DFT results

[HSE12] tetragonal Nb₄Mo (space group I4/m), (110) facet, 10.3 Å thick layer: electron work function = 3.69 eV
[DFT-r2SCAN] tetragonal SrCaGe (space group P4/nmm), (100) facet, 7.3 Å thick layer: electron work function = 2.92 eV
[DFT-PBEsol] LaRhGa3 (space group I4mm), (100) surface, 8.6 Å film: electron work function = 3.97 eV
[MGGAC] tetragonal Nb₂Rh₂InSb (space group I-42d), (110) facet, 4.3 Å thick layer: electron work function = 4.37 eV
[DFT (LDA)] ZrGe₃, slab cut parallel to the (001) plane, thickness ≈ 10 Å: electron work function = 4.36 eV
[DFT-PBEsol] monoclinic Ti₂NbC (space group C2/m), (010) facet, 10.6 Å thick layer: electron work function = 3.37 eV
[DFT (LDA)] monoclinic PdAu₂Zn₆ (space group C2/m), (100) facet, 8.3 Å thick layer: electron work function = 4.54 eV
[optB88-vdW] orthorhombic Sr₂Au₂Bi (space group Cmmm), (110) facet, 9.0 Å thick layer: electron work function = 2.91 eV
[DFT-r2SCAN] orthorhombic Ru₃NiAl₆ (space group Amm2), (010) facet, 6.5 Å thick layer: electron work function = 4.68 eV
[HISS] orthorhombic NiAgIn₂ (space group Imm2), (010) facet, 8.6 Å thick layer (remark: doubtful: the cells may differ in a second way, such as a distortion that only some of them made, so their differences needn't come from the stated change): electron work function = 3.91 eV
[DFT-r2SCAN] hexagonal Sc₂GeN (space group P6₃/mmc), (11-20) facet, 8.0 Å thick layer: electron work function = 2.96 eV
[DFT-PBEsol] tetragonal Ta₅Mo₄Ni (space group P4/mmm), (110) facet, 9.0 Å thick layer: electron work function = 4.71 eV
[DFT-r2SCAN] YMnGe, slab cut parallel to the (001) plane, about 14 Å thick, orientation given in the ordered crystal's axes, with magnesium in place of the outermost yttrium (remark: doubtful): electron work function = 3.56 eV
[BLYP] hexagonal Ag₃Al (space group P-6m2), (11-20) facet, 8.7 Å thick layer (remark: doubtful): electron work function = 4.02 eV
[r2SCAN+SOC] tetragonal Ta₂Mo₃ (space group P4/mmm), (110) facet, 6.7 Å thick layer: electron work function = 4.70 eV
[DFT-r2SCAN] Pt5Au (space group P4/mmm), (110) surface, 3.9 Å film: electron work function = 5.75 eV
[DFT-PBEsol] hexagonal Mg₅Cu (space group P-62m), (10-10) facet, 18.4 Å thick layer: electron work function = 3.45 eV
[DFT-PBEsol] YbCu₂Si₂, slab cut parallel to the (100) plane, about 8 Å thick, with silver in place of the outermost copper: electron work function = 4.35 eV
[DFT-r2SCAN] PtPd₄Bi, slab cut parallel to the (010) plane, about 8 Å thick, orientation given in the ordered crystal's axes, with zinc in place of the outermost palladium: electron work function = 4.14 eV
[r2SCAN+rVV10] Ni2CuIn2 (space group P3m1), (11-20) surface, 8.4 Å film: electron work function = 4.52 eV
[DFT-PBEsol] tetragonal W₄Pt₅Cu (space group P4/mmm), (110) facet, 7.7 Å thick layer: electron work function = 4.95 eV
[vdW-DF-cx] K2IrCl2Br4 (space group C2/m), (001) surface, 5.8 Å film: electron work function = 5.84 eV
[DFT-r2SCAN] trigonal GaAl₃N₃Sb (space group P3m1), atomically thin sheet, 1 ML (remark: doubtful: the differences between the cells may be largely numerical noise or rounding): electron work function = 4.68 eV
[r2SCAN+SOC] TaNb2W8 (space group C2/m), (001) surface, 13.7 Å film: electron work function = 3.88 eV